Within LAK, InGaN2 (P3m1) is found to have an atomic volume of 14 Å^3/atom.